DFT results

According to HSE06 hybrid DFT, a (0 0 1)-oriented surface of Hf2Ir intermetallic (space group I4/mmm) (5.2 Å thick layer) has a work function φ of 3.76 eV.
At the HSE06 hybrid DFT level, the (010) surface of In8GaBi2 (space group Immm) (8.0 Å film) (remark: doubtful: it includes the strain energy of another functional's geometry) shows a γ_surf of 0.33 J m⁻².
At the r2SCAN meta-GGA level, the (100) surface of Pt4Cu3 (space group I4/mmm) (4.1 Å film) shows a γ_surf of 2.05 J m⁻².
According to r2SCAN meta-GGA, a (1 0 0)-oriented surface of Pt2SnBi intermetallic (space group Pmmn) (8.4 Å thick layer) has an average nearest-neighbor distance ⟨d_NN⟩ of 2.705 Å, a slab thickness d between the centres of the outermost atoms of 6.519 Å and a shortest interatomic distance d_min of 2.668 Å.
At the AM05 level, Sr12Cd8GeP15 (space group Cm) (remark: doubtful) shows a maximum local spin moment of 0.051 μ_B.
According to vdW-DF, Nb incorporated on the In sublattice (site 2 of 2) in γ-InSe (1 in every 14 substituted) has a calculated largest eigenvalue gap in the neighborhood of the Fermi level of 0.233 eV and a calculated ε(lowest unoccupied) − ε(highest occupied) of 0.233 eV. In the lab, undoped InSe (γ, R3m) shows a band gap of 1.29 eV.
At the r2SCAN meta-GGA level, a neutral Ti-on-Pd antisite (site 2 of 4) in YTi2Pd9 intermetallic (space group P4/mmm) (relative to the pure elements, supercell of 24 atoms) shows an energy of formation of 1.04 eV.
At the r2SCAN meta-GGA level, neutral interstitial S in HgZnSTe (space group I2_12_12_1) (periodic cell with 32 atoms) shows a calculated largest eigenvalue gap in the neighborhood of the Fermi level of 0.798 eV and a calculated ε(lowest unoccupied) − ε(highest occupied) of 0.798 eV.
According to MACE-MPA-0 (machine-learned potential), Sc3NiCu2 (space group Cmmm) has a Hill-averaged shear modulus G_H of 43.39 GPa, an aggregate Young's modulus Y (VRH) of 112.3 GPa, a Hill-averaged Poisson ratio of 0.294, a longitudinal sound velocity v_l (polycrystalline) of 5.309 km/s, a shear sound speed (polycrystalline) of 2.868 km/s and a Θ_D (elastic) of 371.9 K.
According to r²SCAN+SOC, a neutral Au-on-In antisite in AuAgIn4 intermetallic (space group P4/mmm) (periodic cell with 24 atoms) has a DOS within ~0.4 eV of E_F of 0.350 states/eV per atom.
At the GGA-PBEsol level, CoPdSn2 intermetallic (space group P-3m1) shows a DOS within ~0.2 eV of E_F of 0.571 states/eV per atom and an avg. Fermi velocity v_F of 6.218 10⁵ m/s.
At the HSE06 hybrid DFT level, CsCrTe2 (cesium chromium telluride) (space group R-3m) shows an effective mass of electrons of 0.28 m_0.